[r2SCAN-D4//rev-vdW-DF2] solid Mn(C3HF4)(CO)5 (C3HF4 has SMILES FC(F)=[C-]C(F)F), molecular solid crystallizing in P21/c, primitive cell containing 4 formula units (remark: the same calculation in rev-vdW-DF2 missed its lab check on differences between like compounds; melting and decomposition are ignored; this method overstates metal-organics' vapor pressures, on average over tenfold): decadic logarithm of the saturation pressure p_sat in Pa at -50 °C = -1.6, decadic logarithm of the saturation pressure p_sat in Pa at 0 °C = 1.9, decadic logarithm of the saturation pressure p_sat in Pa at 25 °C = 3.2, decadic logarithm of the saturation pressure p_sat in Pa at 50 °C = 4.3, sublimation point at 1 Torr = 277 K
[rev-vdW-DF2] solid Mg2(C9H20NSi)4 (C9H20NSi has SMILES C[Si](C)(C)[N-]C1CCCCC1), molecular crystal, space group P-1, 1 formula unit per primitive cell (remark: this method missed its lab check on differences between like compounds; melting and decomposition are ignored; this method overstates metal-organics' vapor pressures, on average over tenfold; a very soft mode may overstate the entropy and pressure; this functional's sublimation energies depend on the pseudopotentials): decadic logarithm of the saturation pressure p_sat in Pa at 25 °C = -13.5, decadic logarithm of the saturation pressure p_sat in Pa at 225 °C = 0.5, decadic logarithm of the saturation pressure p_sat in Pa at 275 °C = 2.4, decadic logarithm of the saturation pressure p_sat in Pa at 325 °C = 4.0, sublimation point at 1 Torr = 540 K
[r2SCAN+rVV10//rev-vdW-DF2] solid Mn2(C8H6)(CO)6 (C8H6 has SMILES C1=CC2=CC=CC2=C1), crystalline molecular solid, P-1 symmetry, primitive-cell Z = 1 (remark: the same calculation in rev-vdW-DF2 missed its lab check on differences between like compounds; melting and decomposition are ignored): decadic logarithm of the saturation pressure p_sat in Pa at 25 °C = -5.1, decadic logarithm of the saturation pressure p_sat in Pa at 75 °C = -1.8, decadic logarithm of the saturation pressure p_sat in Pa at 125 °C = 0.6, decadic logarithm of the saturation pressure p_sat in Pa at 175 °C = 2.5, sublimation point at 1 Torr = 437 K
[r2SCAN-D4//rev-vdW-DF2] solid Al2Mg(acac)4(OiPr)4, molecular crystal, space group Ccce, 2 formula units per primitive cell (remark: the same calculation in rev-vdW-DF2 missed its lab check on differences between like compounds; melting and decomposition are ignored; this method overstates metal-organics' vapor pressures, on average over tenfold): decadic logarithm of the saturation pressure p_sat in Pa at 25 °C = -8.1, decadic logarithm of the saturation pressure p_sat in Pa at 200 °C = 2.6, decadic logarithm of the saturation pressure p_sat in Pa at 250 °C = 4.4, decadic logarithm of the saturation pressure p_sat in Pa at 300 °C = 5.8, sublimation point at 1 Torr = 460 K
[rev-vdW-DF2] solid Mo(C4H7)(C5H5)(CO)2 (C4H7 has SMILES C=C([CH2-])C), molecular crystal, space group P21/c, 4 formula units per primitive cell, hypothetical packing copied from the Cr analogue (remark: this method missed its lab check on differences between like compounds; melting and decomposition are ignored; this method overstates metal-organics' vapor pressures, on average over tenfold; this functional's sublimation energies depend on the pseudopotentials): decadic logarithm of the saturation pressure p_sat in Pa at 25 °C = -0.9, decadic logarithm of the saturation pressure p_sat in Pa at 50 °C = 0.4, decadic logarithm of the saturation pressure p_sat in Pa at 100 °C = 2.5, decadic logarithm of the saturation pressure p_sat in Pa at 150 °C = 4.0, sublimation point at 1 Torr = 364 K
[r2SCAN-D4//rev-vdW-DF2] solid Fe(C5Me5)(C4H4N) (C4H4N has SMILES c1cc[n-]c1), molecular crystal, sp. gr. P21/c, Z_prim = 4, one ordered configuration of the disordered crystal (remark: the same calculation in rev-vdW-DF2 missed its lab check on differences between like compounds; melting and decomposition are ignored; this method overstates metal-organics' vapor pressures, on average over tenfold): decadic logarithm of the saturation pressure p_sat in Pa at 25 °C = 1.2, decadic logarithm of the saturation pressure p_sat in Pa at 50 °C = 2.3, decadic logarithm of the saturation pressure p_sat in Pa at 100 °C = 4.2, decadic logarithm of the saturation pressure p_sat in Pa at 150 °C = 5.5, sublimation point at 1 Torr = 318 K
[PBE0-D4//rev-vdW-DF2] solid C12H37B2N5Si2 (SMILES CN(C)B(N[Si](C)(C)C)N(B(N(C)C)N(C)C)[Si](C)(C)C), molecular solid crystallizing in P21/c, primitive cell containing 4 formula units (remark: the same calculation in rev-vdW-DF2 missed its lab check on differences between like compounds; melting and decomposition are ignored): decadic logarithm of the saturation pressure p_sat in Pa at 25 °C = 1.2, decadic logarithm of the saturation pressure p_sat in Pa at 75 °C = 3.5, decadic logarithm of the saturation pressure p_sat in Pa at 125 °C = 5.3, decadic logarithm of the saturation pressure p_sat in Pa at 175 °C = 6.6, sublimation point at 1 Torr = 316 K
[r2SCAN-D4//rev-vdW-DF2] Fe2(CO)6(Se2)(s), molecular solid crystallizing in P-1, primitive cell containing 2 formula units (remark: the same calculation in rev-vdW-DF2 missed its lab check on differences between like compounds; melting and decomposition are ignored; this method overstates metal-organics' vapor pressures, on average over tenfold): decadic logarithm of the saturation pressure p_sat in Pa at 0 °C = -0.2, decadic logarithm of the saturation pressure p_sat in Pa at 25 °C = 1.2, decadic logarithm of the saturation pressure p_sat in Pa at 50 °C = 2.3, decadic logarithm of the saturation pressure p_sat in Pa at 100 °C = 4.2, sublimation point at 1 Torr = 318 K
[r2SCAN-D4//rev-vdW-DF2] solid Hf(C8H13O3)2(OiPr)2 (C8H13O3 has SMILES CC([O-])=CC(=O)OC(C)(C)C), molecular solid crystallizing in C2/c, primitive cell containing 2 formula units (remark: the same calculation in rev-vdW-DF2 missed its lab check on differences between like compounds; melting and decomposition are ignored; this method overstates metal-organics' vapor pressures, on average over tenfold): decadic logarithm of the saturation pressure p_sat in Pa at 25 °C = -1.4
[PBE0-D4//rev-vdW-DF2] solid Pd(C9H5F5NO)2 (C9H5F5NO has SMILES [O-]C(=Cc1ccccn1)C(F)(F)C(F)(F)F), molecular crystal, space group P21/c, 2 formula units per primitive cell (remark: the same calculation in rev-vdW-DF2 missed its lab check on differences between like compounds; melting and decomposition are ignored; this method overstates metal-organics' vapor pressures, on average over tenfold): decadic logarithm of the saturation pressure p_sat in Pa at 25 °C = -6.3, decadic logarithm of the saturation pressure p_sat in Pa at 150 °C = 1.1, decadic logarithm of the saturation pressure p_sat in Pa at 200 °C = 3.0, decadic logarithm of the saturation pressure p_sat in Pa at 250 °C = 4.4, sublimation point at 1 Torr = 449 K
[r2SCAN-D4//rev-vdW-DF2] solid Os(C7H10)(C6H6) (C7H10 has SMILES CC1=CCCC=C1), molecular crystal, space group P212121, 4 formula units per primitive cell, hypothetical packing copied from the Ru analogue (remark: the same calculation in rev-vdW-DF2 missed its lab check on differences between like compounds; melting and decomposition are ignored; this method overstates metal-organics' vapor pressures, on average over tenfold): decadic logarithm of the saturation pressure p_sat in Pa at 25 °C = 0.6, decadic logarithm of the saturation pressure p_sat in Pa at 50 °C = 1.8, decadic logarithm of the saturation pressure p_sat in Pa at 100 °C = 3.7, decadic logarithm of the saturation pressure p_sat in Pa at 150 °C = 5.1, sublimation point at 1 Torr = 331 K
[rev-vdW-DF2] solid C7H20BNSi (SMILES [BH3-][N+]1([Si](C)(C)C)CCCC1), molecular solid crystallizing in P21/c, primitive cell containing 4 formula units (remark: this method missed its lab check on differences between like compounds; melting and decomposition are ignored; this functional's sublimation energies depend on the pseudopotentials): decadic logarithm of the saturation pressure p_sat in Pa at 25 °C = -1.2, decadic logarithm of the saturation pressure p_sat in Pa at 50 °C = 0.2, decadic logarithm of the saturation pressure p_sat in Pa at 100 °C = 2.3, decadic logarithm of the saturation pressure p_sat in Pa at 150 °C = 3.9, sublimation point at 1 Torr = 370 K